DFT results

Q: What does ωB97M-V//r2SCAN+rVV10 with a CCSD(T) cluster correction give for the reaction AsH3(g) + H* → AsH2* + H2(g) (exchange with a surface group; the two bonds swap partners) at a surface Ge atom on H-covered Ge(110) (1.36 nm² cell) (remark: not checked against measurements)?
A: The ΔE_ads before reaction (negative if bound) is -0.18 eV, the reaction energy after desorption of the gaseous product, relative to the separated reactants is -0.49 eV, the reaction energy ΔE, separated reactants → adsorbed products (before desorption) is -0.54 eV and the E_des (product) is 0.05 eV.

Q: What does HSE06-D3(BJ)//r2SCAN+rVV10 give for the etch step (*Si)GeBr3 + HF(g) → *SiH + GeBr3F(g) (HF breaking the last Ge-Si back bond) on Si(111) with one H on each top Si atom (1.15 nm² cell) (remark: not checked against measurements)?
A: The adsorption energy of the reactant in the initial state, negative when bound is -0.23 eV, the ΔEr from isolated reactants to desorbed products is 0.72 eV, the reaction energy before product desorption, relative to the separated reactants is 0.30 eV and the reaction energy of the product desorption step is 0.42 eV.

Task: estimate the HSE06-D3(BJ)//r2SCAN+rVV10 result for the reaction O-WF5* + H2O → O-WF4(OH)* + HF (co-reactant's ligand exchange; following O-H* + WF6 → O-WF5* + HF; the grafted W is bonded to one O of the surface) on hydroxylated α-cristobalite SiO2(101) with 4.9 single silanols per nm² (1.63 nm² cell) (remark: not checked against measurements).
Answer: ΔE_ads before reaction (negative if bound) -0.73 eV, reaction energy after desorption of the gaseous product, relative to the separated reactants 0.02 eV, reaction energy ΔE, separated reactants → separated products, at the most favorable site found -0.10 eV, reaction energy ΔE, separated reactants → adsorbed products (before desorption) 0.20 eV and E_des (product) -0.18 eV

Task: estimate the r2SCAN+rVV10 result for the reaction GeH4(g) + Cl* → H* + GeH3Cl(g) (exchange with a surface group; the two bonds swap partners) at a surface Si atom on strained Si0.5Ge0.5(001)-(2×1):Cl, lattice-matched in plane to Si (strain −2.0%) (2.36 nm² cell) (remark: not checked against measurements; one random arrangement of the alloy).
Answer: ΔE_ads before reaction (negative if bound) -0.11 eV, reaction energy after desorption of the gaseous product, relative to the separated reactants 0.25 eV, reaction energy ΔE, separated reactants → adsorbed products (before desorption) 0.21 eV and E_des (product) 0.04 eV

Task: estimate the HSE06-D3(BJ)//r2SCAN+rVV10 with a ωB97M-V cluster correction result for the etch step (*N)2(*NH)SiF + H2O(g) → (*N)2SiF(OH)···*NH2 (H2O adding across the Si-N back bond (to *NH); biaxially strained by +2%) on β-Si3N4(0001) surface with 6.0 NH2 groups and 6.0 NH groups per nm² (1.56 nm² cell) (remark: not checked against measurements).
Answer: energy of adsorption before reaction (negative = favourable) -0.41 eV and E(product) − E(separated reactants) 0.59 eV

Task: estimate the HSE06-D3(BJ)//r2SCAN+rVV10 result for the reaction Ge2H6(g) + H* → GeH3* + GeH4(g) (exchange with a surface group; the molecule's Ge atom gives one of its own H atoms to the leaving group, and takes the surface's) at a surface Si atom on hydrogen-passivated silicon (001) 2×1 surface with one buried C atom just under the reaction site (2.36 nm² cell) (remark: not checked against measurements).
Answer: ΔE_ads before reaction (negative if bound) -0.52 eV, reaction energy after desorption of the gaseous product, relative to the separated reactants -0.22 eV, reaction energy ΔE, separated reactants → adsorbed products (before desorption) -0.46 eV and E_des (product) 0.24 eV